cubic NbK3Se4 (I-43m, no. 217)
functional: r2SCAN+rVV10
volume: 31.3 Å³/atom